Computed values

gas-phase dissociation Mg(NH2)(OtBu)⁺ (rearranged) → Mg(OtBu)⁺ (rearranged) + NH2 by ωB97M-V//ωB97X-D3(BJ) (remark: not checked against measurements) => reaction energy for dissociation at 0 K 2.00 eV
loss of H⁺ from the neutral complex [NbOF₃(H₂O)₂] to give [NbOF₃(OH)(H₂O)]⁻ in water by ωB97M-V/SMD//B3LYP-D4 with no outer waters and a literature proton hydration energy (remark: this method missed its lab check; the method's mean absolute error on like measurements is 4.1 log units) => dissociation constant (pKa, 25 °C) -1.0, standard reaction free energy ΔG° at 25 °C -5.6 kJ/mol
GaAs (gallium monoarsenide) [F4̄3m], ordered alloy formed by replacing 1 out of every 8 Ga atoms with Be, electrically neutral F4̄3m cell of Ga₇BeAs₈, shear loading along [112̄] on (111), fully relaxed apart from the imposed shear by r²SCAN => ΔV/V0 at shear strain γ = 42% -4.0 %, ΔV/V0 at shear strain γ = 45.5% -4.9 %
Co (cobalt metal) [P6₃/mmc], (0001) cleavage with In replacing Co atoms at the fracture plane, In coverage 4.78 atoms nm⁻² or 1 per 4 primitive 1×1 cells, no net cell charge, cleavage through a 1.98 Å interlayer gap, In on the relaxed free surface after separation by PBEsol => workfunction (of the face with In) 4.40 eV
the gas-phase reaction RuCp2 → Ru(cyclo[CCHCHCHCH])Cp + H by optB88-vdW//PBE0-D3(BJ) (remark: not checked against measurements) => molar reaction enthalpy at 298 K 461.6 kJ/mol
gas-phase ion-pair formation e⁻ + MgH(NMe2) → Mg(NMe2)⁺ + H⁻ + e⁻ by CCSD(T)//ωB97X-D3(BJ) (remark: not checked against measurements; a ground state's spin is unsure) => Eth (thermochemical, 0 K) 9.24 eV
GaN (gallium mononitride), As_N center, charge +1, spin 1/2, about C1 symmetry, nucleus: N with 4 Ga at 1.91 to 1.97 Å, 3.23 Å from the atom with the most spin by r2SCAN on HSE06 geometries => e²Qq/h (¹⁴N) -0.40 MHz, site spin magnetisation (Voronoi-cell integration) 0.092 electrons
clean Si(001)-(2×1) surface, band of the rock of SiH2 bonded to two Ge (one mode per cell) at the reacting site after the step SiH2(g) → SiH2* (at the two atoms of one dimer (bare Ge and bare Ge)), supercell cross-section 2.4 nm² by PBEsol (remark: not checked against measurements; the product may have lower forms) => absolute IR intensity A per cell (E-field perpendicular to the surface) 0.0 km/mol